[HSE06+D3] PF₃ [Ama2], biaxially strained by +1.5% in the (100) plane, cell otherwise fixed: average nearest-neighbor distance = 1.576 Å, minimum first-shell distance around P = 1.575 Å, longest center-to-vertex distance in the P coordination polyhedron = 1.578 Å
[GGA-PBEsol] TiNb₂MoO₆ [R3], using the TiV₂MoO₆ cell parameters: average nearest-neighbor distance = 1.958 Å, mean distance d_avg of the 6 nearest atoms from the Nb site = 2.037 Å
[r²SCAN] InGa₃AsSb₃ [P3m1], using the InGa₃PSb₃ cell parameters: average nearest-neighbor distance = 2.592 Å, mean distance d_avg of the 4 nearest atoms from the As site = 2.545 Å
[r²SCAN] Ta3Nb2Rh [P4/mmm], +1.5% biaxial strain in the (001) plane, other dimensions held: average nearest-neighbor distance = 2.841 Å, minimum first-shell distance around Nb = 2.857 Å, longest center-to-vertex distance in the Nb coordination polyhedron = 3.317 Å
[r²SCAN+D3(BJ)] SnO₂ [Fm3̄m], using the PbO₂ cell parameters: average nearest-neighbor distance = 2.301 Å, mean distance d_avg of the 8 nearest atoms from the Sn site = 2.301 Å
[HSE] α-cristobalite SiO2 [P41212], +4.5% shear strain between [001] and [110]: average nearest-neighbor distance = 1.607 Å, minimum first-shell distance around Si = 1.603 Å, longest center-to-vertex distance in the Si coordination polyhedron = 1.617 Å
[GGA-PBEsol] PuAl₃ [R3̄m], under uniaxial strain of +3.6% in the [112̄0] direction, other dimensions fixed (remark: not the ground state): average nearest-neighbor distance = 2.899 Å, minimum first-shell distance around Pu = 2.981 Å, longest center-to-vertex distance in the Pu coordination polyhedron = 3.138 Å
[r²SCAN] La₂Pd₂Ag [Cmmm], biaxially strained by -3% in the (001) plane, cell otherwise fixed: average nearest-neighbor distance = 2.815 Å, minimum first-shell distance around La = 2.953 Å, longest center-to-vertex distance in the La coordination polyhedron = 3.381 Å
[r²SCAN] In₃Y₄BN₈ [P3m1], using the Ga₃Y₄BN₈ cell parameters: average nearest-neighbor distance = 2.026 Å, average first-shell bond length around the In site = 2.118 Å
[rVV10] CdI2-type FeBr2 [P-3m1], spins 120° spiral: average nearest-neighbor distance = 2.639 Å
[GGA-PBEsol] CrAs₂ [Pnnm], 90° spiral magnetic order: average nearest-neighbor distance = 2.444 Å
[r²SCAN] NbPd₂ [Immm], under uniaxial strain of +3% in the [100] direction, other dimensions fixed: average nearest-neighbor distance = 2.800 Å, minimum first-shell distance around Pd = 2.796 Å, longest center-to-vertex distance in the Pd coordination polyhedron = 2.916 Å